Q: What does r2SCAN meta-GGA give for CuBO3 (R-3c, rhombohedral)?
A: The magnetic moment per atom is 0.00 Bohr magnetons per atom.

Q: What does r2SCAN meta-GGA give for YCo4B4 (P42/nmc, tetragonal)?
A: The atomic volume is 9.6 Å³ per atom.